DFT results

compound  system  theory  remark  change in E_ads with respect to the pristine surface (positive = less strongly bound) [eV]
Co(tmeda)Cl2 adsorbed on Co/Si-terminated CoSi(100) precovered with 10.2 H per nm²  1.56 nm² cell, tmeda: tetramethylethylenediamine  r2SCAN+rVV10//rev-vdW-DF2  the same calculation in rev-vdW-DF2 missed its lab check on clean surfaces; the energy of spin polarization is rev-vdW-DF2's; the slab's lower magnetic state isn't used  2.37
SiH3SiH2SiH2 on Ni/Si-terminated NiSi(111) with preadsorbed acac (1.9 nm⁻²)  1.54 nm² cell, acac: acetylacetonate  optB88-vdW//rev-vdW-DF2  the same calculation in rev-vdW-DF2 missed its lab check on clean surfaces; the clean surface's cell may differ in width  0.07
Rh(CH2CHCH2)(CO)2_ad on the RhAl(110) facet terminated by both Al and Rh in the presence of 15.8 preadsorbed aluminum atoms per nm²  surface cell area 1.01 nm²  optB88-vdW//rev-vdW-DF2  the same calculation in rev-vdW-DF2 missed its lab check on clean surfaces; the surface itself rearranges; it binds differently on the clean surface  0.62
CH2 on EtCp-precovered Rh(111) (1.9 EtCp/nm²)  surface cell area 1.57 nm²  RPBE//rev-vdW-DF2  the same calculation in rev-vdW-DF2 missed its lab check on clean surfaces; the clean surface's cell may differ in width  -0.13
C2H5 adsorbate on molybdenum (110) with ethylbenzene preadsorbed at an areal density of 1.7 nm⁻²  1.75 nm² cell, PhEt: ethylbenzene  optB88-vdW//rev-vdW-DF2  the same calculation in rev-vdW-DF2 missed its lab check on clean surfaces; the search may have missed a lower arrangement of the layer; the clean surface's cell may differ in width  0.14
CH3CH(CH3)OH adsorbed on the MeCp-precovered Ir(111) surface (1.9 MeCp/nm²)  surface cell area 1.61 nm²  RPBE//rev-vdW-DF2  the same calculation in rev-vdW-DF2 missed its lab check on clean surfaces; the clean surface's cell may differ in width; it binds differently on the clean surface  0.18
Al(CH3CH(CH2)CH3)3 adsorbed on Al/Ni-terminated NiAl(110) precovered with 1.8 acac per nm²  1.64 nm² cell, acac: acetylacetonate  RPBE//rev-vdW-DF2  the same calculation in rev-vdW-DF2 missed its lab check on clean surfaces; an adsorbed state may be short-lived  1.19
IrF6* on Si-terminated IrSi(011) (b < a < c) at a preadsorbed Cl coverage of 7.6 nm⁻²  surface cell area 1.57 nm²  optB88-vdW//rev-vdW-DF2  the same calculation in rev-vdW-DF2 missed its lab check on clean surfaces; it may split as it lands  2.00
Al(C2H5)3 adsorbed on Al/Sc-terminated Al3Sc(111) precovered with 5.2 C2H5 per nm²  1.16 nm² cell  r2SCAN+rVV10//rev-vdW-DF2  the same calculation in rev-vdW-DF2 missed its lab check on clean surfaces; it binds differently on the clean surface  0.78
Si2H6(ads) on TaSi2(10-12) (Si-term., 7.9 CH3O/nm² preadsorbed)  surface cell area 1.53 nm²  rev-vdW-DF2  this method missed its lab check on clean surfaces; the surface itself rearranges; the layer rearranges into a lower form than its reference; an adsorbed state may be short-lived; it may split as it lands; an adsorbate has partly split; the layer has a lower arrangement that the search missed; the search may have missed a lower arrangement of the layer; may include a further rebuilding of the surface; it binds differently on the clean surface  1.11
CH3CH(CH3)OH on ruthenium(0001) with a Me-amd precoverage of 3.1 per nm²  1.59 nm² cell, Me-amd: N,N'-dimethylacetamidinate  r2SCAN+rVV10//rev-vdW-DF2  the same calculation in rev-vdW-DF2 missed its lab check on clean surfaces; the clean surface's cell may differ in width; it binds differently on the clean surface  0.64
Al(CH3)2Cl/RuAl(100) (Al-terminated) with 2.5 EtCp/nm² preadsorbed  surface cell area 1.61 nm²  RPBE//rev-vdW-DF2  the same calculation in rev-vdW-DF2 missed its lab check on clean surfaces; the search may have missed a lower arrangement of the layer; the clean surface's cell may differ in width  1.94
AlI3(ads) on Al3Ta(110) (Al-term., 8.6 CH3O/nm² preadsorbed)  surface cell area 1.4 nm²  optB88-vdW//rev-vdW-DF2  the same calculation in rev-vdW-DF2 missed its lab check on clean surfaces; an adsorbed state may be short-lived; the layer has a lower arrangement that the search missed; it binds differently on the clean surface  1.81
MoF5/Si-terminated Mo3Si(110) with an I precoverage of 5.2 nm⁻²  surface cell area 1.35 nm²  optB88-vdW//rev-vdW-DF2  the same calculation in rev-vdW-DF2 missed its lab check on clean surfaces; an adsorbed state may be short-lived  0.68
SiH2Cl2 adsorbed on Si-terminated CoSi2(111) precovered with 2.7 Me-amd per nm²  1.49 nm² cell, Me-amd: N,N'-dimethylacetamidinate  RPBE//rev-vdW-DF2  the same calculation in rev-vdW-DF2 missed its lab check on clean surfaces; the layer has a lower arrangement that the search missed; the clean surface's cell may differ in width  0.19
Pt(CH3)3Cp adsorbed on Si-terminated PtSi(011) (axes b < a < c) precovered with 5.7 Cl per nm²  surface cell area 1.58 nm²  r2SCAN+rVV10//rev-vdW-DF2  the same calculation in rev-vdW-DF2 missed its lab check on clean surfaces; it binds differently on the clean surface  0.57
Si2H6/Si-terminated NiSi2(111) with an Ni precoverage of 15.6 nm⁻²  surface cell area 1.15 nm²  optB88-vdW//rev-vdW-DF2  the same calculation in rev-vdW-DF2 missed its lab check on clean surfaces; the surface itself rearranges; an adsorbate has partly split; it binds differently on the clean surface  -1.75
adsorbed Si2Cl6 on the Si-terminated tetragonal-phase MoSi2(112) slab with a preadsorbed (CH3)3CN coverage of 2.4 nm⁻²  surface cell area 1.65 nm²  optB88-vdW//rev-vdW-DF2  the same calculation in rev-vdW-DF2 missed its lab check on clean surfaces; the clean surface's cell may differ in width  0.00